DFT results

At the r2SCAN meta-GGA level, monoclinic TaTiN₃ (C2/m) shows an energy of formation of -1.44 eV per atom.

At the r2SCAN+rVV10 level, La(ClO2)(SO4) (P-1) (no spin) shows an energy of formation of -1.81 eV per atom.

At the r2SCAN meta-GGA level, Hf2VN4 (Pnma) shows an energy of formation of -1.52 eV per atom.

At the r2SCAN meta-GGA level, hexagonal Ga₂Ni₃Ge (P6/mmm) shows an energy of formation of -0.32 eV per atom.

At the r2SCAN meta-GGA level, hexagonal Ba₃O₄ (P6₃/mmc) shows an energy of formation of -2.39 eV per atom.

According to r2SCAN meta-GGA, Ba2AgAu6 (I4/mmm) has an energy of formation of -0.43 eV per atom.

At the r2SCAN meta-GGA level, orthorhombic Zn₃CaS₄ (Pmn2₁) shows an energy of formation of -1.33 eV per atom.

According to r2SCAN meta-GGA, rhombohedral WTa₃Zr₂ (R3̄m) has an energy of formation of 0.00 eV per atom.

At the r2SCAN meta-GGA level, cubic GaLu₃C (Pm3̄m) shows an energy of formation of -0.64 eV per atom.

At the r2SCAN meta-GGA level, tetragonal Ag₂NiZr (P4/nmm) shows an energy of formation of -0.11 eV per atom.

At the r2SCAN+U level, orthorhombic InCoO₃ (Pnma) (spin-paired calculation) shows an energy of formation of -1.49 eV per atom.

At the r2SCAN+U+rVV10 level, monoclinic NiH₆C₄O₆ (P2₁/c) shows an energy of formation of -0.87 eV per atom.